Crystal, Case, Theory, Remark, Result
baddeleyite-type HfO2, "Mg_Hf-Li_i complex, charge 0, spin 1/2, about C1 symmetry, nucleus: O with 1 Li at 1.97 Å and 3 Hf at 2.08 to 2.25 Å, 2.63 Å from the atom with the most spin", r2SCAN on HSE06 geometries, this charge is never the stable one, ∫(ρ↑ − ρ↓) dV over the atom's Voronoi cell 0.066 electrons
4H-SiC, "point defect Rh_Si, 4H polytype, charge -1, spin 1, on the hexagonal site of Si, about Cs symmetry, nucleus: Rh with 4 C at 2.01 to 2.08 Å, part of the defect and with the most spin", HSE06, the ground state is unsure, ∫(ρ↑ − ρ↓) dV over the atom's Voronoi cell 0.924 electrons; s contribution to the site's PAW-sphere spin magnetisation 0.002 electrons; local p-channel spin population (PAW-sphere projection) 0.083 electrons; integrated d spin density inside the atomic PAW sphere 0.706 electrons